1. CuAgAs2O4 [P1, #1]: r2SCAN hole eff. mass (directional harmonic avg.) 1.490 mₑ, Voigt–Reuss–Hill shear modulus 16.77 GPa, Young's modulus (Voigt–Reuss–Hill average) 42.71 GPa, energy relative to the composition-weighted average of CuAsO2 and AgAsO2 in their C2 forms 28.78 meV atom⁻¹